Calculated properties

DFT-HSE06 run on In4Ga3AlSe8 [P-42m, No. 111], neutral Se vacancy (VSe) (next to 2 Ga), 32-atom cell, μ_i = μ_i(pure element) (remark: doubtful: it includes the strain energy of another functional's geometry) finished: formation energy = 2.16 eV
DFT-HSE06 run on Sc2In3 [P4/m, No. 83], neutral In vacancy (VIn) (next to 4 In and 8 Sc), 30-site supercell, μ_Sc at the Sc-rich limit (remark: doubtful: it includes the strain energy of another functional's geometry) finished: formation energy = 1.40 eV
DFT-HSE06 run on Ga3Al3P4Sb2 [Cm, No. 8], neutral Sb-on-P antisite defect (SbP) (site 3 of 4), 36-atom cell, μ_i = μ_i(pure element) (remark: doubtful: it includes the strain energy of another functional's geometry) finished: formation energy = 0.85 eV
r²SCAN+D3(BJ) run on HfTi2Te6, neutral Hf vacancy (VHf) in a sheet, 36-atom cell, μ_i = μ_i(pure element) finished: formation energy = 4.93 eV
DFT-r2SCAN run on AgCuSnTe3 [P21/m], neutral Te-on-Ag antisite, 24-atom cell, from the pure elements (remark: doubtful: the cells may differ in a second way, such as a distortion that only some of them made, so their differences needn't come from the stated change) finished: formation energy = 0.48 eV
N12 run on PdCuSn4 [Fmmm, No. 69], neutral Sn vacancy (VSn), 24-atom cell, μ_i = μ_i(pure element) (remark: doubtful: it includes the strain energy of another functional's geometry) finished: formation energy = 1.20 eV
r²SCAN+SOC run on NbNi7 [P-6m2], neutral Ni vacancy (site 3 of 3), 24-atom cell, Nb-rich (remark: doubtful: it includes the strain energy of another functional's geometry) finished: formation energy = 1.43 eV
DFT-PBEsol run on TiNbAlC [P-3m1, No. 164], neutral C vacancy (VC) (next to 6 Ti), 32-atom cell, μ_i = μ_i(pure element) finished: formation energy = 3.13 eV